Simulation summary

Q: What does r2SCAN give for LaRh2Bi3 (Pmc21)?
A: The plasma frequency ωp is 2.85 eV, the root-mean-square Fermi velocity is 3.40 ×10⁵ m/s, the figure of merit ρ0λ is 22.3 ×10⁻¹⁶ Ω m², the smallest principal plasma frequency is 2.55 eV, the highest plasma frequency ωp in any direction is 3.10 eV and the ρλ product along the best axis is 19.0 ×10⁻¹⁶ Ω m².

Q: What does r2SCAN give for CaZrRh (P4/nmm)?
A: The plasma frequency ωp is 2.97 eV, the root-mean-square Fermi velocity is 2.69 ×10⁵ m/s, the figure of merit ρ0λ is 16.7 ×10⁻¹⁶ Ω m², the smallest principal plasma frequency is 1.68 eV, the highest plasma frequency ωp in any direction is 3.44 eV and the ρλ product along the best axis is 12.8 ×10⁻¹⁶ Ω m².

Q: What does r2SCAN give for Au5Al3 (Cm)?
A: The plasma frequency ωp is 4.49 eV, the root-mean-square Fermi velocity is 8.10 ×10⁵ m/s, the figure of merit ρ0λ is 20.8 ×10⁻¹⁶ Ω m², the smallest principal plasma frequency is 3.39 eV, the highest plasma frequency ωp in any direction is 5.14 eV and the ρλ product along the best axis is 16.1 ×10⁻¹⁶ Ω m².

Q: What does r2SCAN give for Mn4Pd7Pt (P-1)?
A: The plasma frequency ωp is 4.23 eV, the root-mean-square Fermi velocity is 4.95 ×10⁵ m/s, the figure of merit ρ0λ is 14.7 ×10⁻¹⁶ Ω m², the smallest principal plasma frequency is 3.64 eV, the highest plasma frequency ωp in any direction is 4.79 eV and the ρλ product along the best axis is 12.3 ×10⁻¹⁶ Ω m².

Task: estimate the r2SCAN result for Sr4Ag2In (R-3m).
Answer: plasma frequency ωp 2.60 eV, root-mean-square Fermi velocity 3.87 ×10⁵ m/s, figure of merit ρ0λ 30.7 ×10⁻¹⁶ Ω m², smallest principal plasma frequency 2.60 eV, highest plasma frequency ωp in any direction 2.61 eV and ρλ product along the best axis 28.8 ×10⁻¹⁶ Ω m²

Q: What does r2SCAN give for Y2MgPt4Ge3 (P-4m2)?
A: The plasma frequency ωp is 4.19 eV, the root-mean-square Fermi velocity is 4.37 ×10⁵ m/s, the figure of merit ρ0λ is 13.3 ×10⁻¹⁶ Ω m², the smallest principal plasma frequency is 4.16 eV, the highest plasma frequency ωp in any direction is 4.24 eV and the ρλ product along the best axis is 12.4 ×10⁻¹⁶ Ω m².

Q: What does r2SCAN give for Ca2TiPd3As4 (P-4m2)?
A: The plasma frequency ωp is 4.04 eV, the root-mean-square Fermi velocity is 5.95 ×10⁵ m/s, the figure of merit ρ0λ is 21.9 ×10⁻¹⁶ Ω m², the smallest principal plasma frequency is 0.55 eV, the highest plasma frequency ωp in any direction is 4.93 eV and the ρλ product along the best axis is 14.9 ×10⁻¹⁶ Ω m².

Q: What does r2SCAN give for TiPdPt2 (P4/mmm)?
A: The plasma frequency ωp is 2.64 eV, the root-mean-square Fermi velocity is 4.32 ×10⁵ m/s, the figure of merit ρ0λ is 37.8 ×10⁻¹⁶ Ω m², the smallest principal plasma frequency is 2.52 eV, the highest plasma frequency ωp in any direction is 2.70 eV and the ρλ product along the best axis is 37.2 ×10⁻¹⁶ Ω m².